First-principles data

AuBrCl2Cs [I4/mmm] was studied in r²SCAN+rVV10, where its volume per atom equals 30.7 Å^3/atom.